First-principles data

We ran r²SCAN on an ordered alloy with Sc on 1 of 6 Al sites in AlN in P63mc (wurtzite structure, neutral Al5ScN6 cell of symmetry P31m, in tension along [0001], other stresses relaxed) and found that its min. Al-N distance at max. stress (neighbors defined at zero strain) is 1.88 Å, its maximum Al–N bond length at peak stress (bonds as defined in the unstrained crystal) is 2.25 Å, its min. Sc-N distance at max. stress (neighbors defined at zero strain) is 2.08 Å and its maximum Sc–N bond length at peak stress (bonds as defined in the unstrained crystal) is 2.31 Å.